DFT results

LAK on r²SCAN geometries run on amorphous InGaZnO4, Ga atom (with a share of the trapped electrons; neighbours O at 1.84, 1.87 and 1.88 Å; nearest metal In at 2.63 Å; 5.1 Å from the defect) at interstitial H (charge -1; as a hydroxyl; nearest metals Zn at 2.3 Å, Ga at 2.3 Å, In at 2.6 Å, Ga at 2.7 Å and Ga at 3.2 Å) (remark: such values missed their lab check; a learned potential made the glass; it may ionize in a larger cell; metals trap two of the electrons, and in HSE06 such forms are almost never as stable as charge +1; includes a lasting rearrangement of the glass; the sign means little, as η is near 1) finished: ⁷¹Ga QCC (C_Q) = 8.2 MHz, asymmetry ηQ of the quadrupole coupling tensor = 0.91
LAK on r²SCAN geometries run on a-InGaO (In:Ga = 1:1), Ga atom (bonded to 4 O; 3.54 Å from the defect) at an O vacancy (charge +2; the missing O was bonded to 2 In and 1 Ga; nearest metals Ga at 2.5 Å, In at 2.5 Å, In at 2.6 Å, Ga at 2.7 Å and In at 3.4 Å) (remark: such values missed their lab check; a learned potential made the glass) finished: ⁷¹Ga QCC (C_Q) = 20.4 MHz